First-principles data

| Formula | Space group | Method | Formation energy from the elements [eV/atom] |
|---|---|---|---|
| Ni7Pt4Zn2In3N2 | P4/mmm | r2SCAN meta-GGA | -0.28 |